Calculated properties

formula  space group  case  method  electron affinity [eV]
(010) ordered Mg<sub>0.25</sub>Zn<sub>0.75</sub>O surface  No. 11  6.0 Å slab  EV93  3.74